Calculated properties

DFT-r2SCAN predicts that ScZrNi2Sn2 in #160 has a magnetic moment per atom of 0.00 μ_B/atom.

r2SCAN+rVV10 predicts that Sc5GeSe5 in #12 has a magnetic moment per atom of 0.00 μ_B/atom.

DFT-r2SCAN predicts that zinc diazide in #5 has a magnetic moment per atom of 0.00 μ_B/atom.

r2SCAN+U gives AgCoPO4 in #2 a magnetic moment per atom of 0.00 μ_B/atom.

DFT-r2SCAN predicts that FePSe in #14 has a magnetic moment per atom of 0.00 μ_B/atom.

r2SCANh gives pyrochlore praseodymium zirconate (remark: 4f moments left out) a magnetic moment per atom of 0.00 μ_B/atom.

r2SCAN+U gives MnVSbO6 in #14 a magnetic moment per atom of 0.56 μ_B/atom.

DFT-r2SCAN gives ZnBeO2 in #122 a magnetic moment per atom of 0.00 μ_B/atom.

r2SCAN+rVV10 predicts that Sb2Te2S in #62 has a magnetic moment per atom of 0.00 μ_B/atom.

DFT-r2SCAN predicts that HfTiC2 in #166 has a magnetic moment per atom of 0.00 μ_B/atom.

DFT-r2SCAN gives LaScNi2Si2 in #164 a magnetic moment per atom of 0.00 μ_B/atom.

r2SCAN+rVV10 predicts that kotulskite (PdTe) in P63/mmc has a magnetic moment per atom of 0.00 μ_B/atom.

DFT-r2SCAN predicts that AgMg2InTe4 in #121 has a magnetic moment per atom of 0.00 μ_B/atom.

DFT-HSE06 predicts that CuScSnS3 in #36 has a magnetic moment per atom of 0.00 μ_B/atom.

DFT-r2SCAN gives Pr2ZnBi4 in P-4m2 (remark: 4f moments left out) a magnetic moment per atom of 0.00 μ_B/atom.

DFT-r2SCAN gives Sr4Cu3Mn2O4S4 in #72 (remark: the magnetic order is undecided) a magnetic moment per atom of 0.00 μ_B/atom.

r2SCAN+rVV10 gives hafnium silicon telluride in #129 a magnetic moment per atom of 0.00 μ_B/atom.

r2SCAN+rVV10 predicts that InGaBi2 in I-42d has a magnetic moment per atom of 0.00 μ_B/atom.

r2SCANh predicts that K3B5O8(OH)2 in Fdd2 has a magnetic moment per atom of 0.00 μ_B/atom.

r2SCAN+U predicts that CuFeV4O12 in C2 (remark: the magnetic order is undecided) has a magnetic moment per atom of 0.00 μ_B/atom.

r2SCAN+rVV10 gives Sr3GeO5 in #108 a magnetic moment per atom of 0.00 μ_B/atom.

DFT-r2SCAN predicts that Mn6AlSi in #123 has a magnetic moment per atom of 0.38 μ_B/atom.

DFT-r2SCAN predicts that MgZn7O8 in P3m1 has a magnetic moment per atom of 0.00 μ_B/atom.

r2SCAN+rVV10 gives Sc4TeS2 in R-3m a magnetic moment per atom of 0.00 μ_B/atom.

DFT-r2SCAN predicts that PbCl2-type ytterbium(II) hydride has a magnetic moment per atom of 0.00 μ_B/atom.

optB86b-vdW gives CdI2-type germanium(II) iodide in #164 a magnetic moment per atom of 0.00 μ_B/atom.

optB86b-vdW gives LaPdCd2 in #63 a magnetic moment per atom of 0.00 μ_B/atom.

DFT-HSE06 predicts that Ca2Zn3SeS4 in #119 has a magnetic moment per atom of 0.00 μ_B/atom.

DFT-r2SCAN gives CaCuSn in Imm2 a magnetic moment per atom of 0.00 μ_B/atom.

DFT-r2SCAN predicts that La3Hg13 in #38 has a magnetic moment per atom of 0.00 μ_B/atom.

DFT-r2SCAN predicts that Ba2CaGe2N2 in #11 has a magnetic moment per atom of 0.00 μ_B/atom.

DFT-r2SCAN gives Y5GeS4 in #87 a magnetic moment per atom of 0.00 μ_B/atom.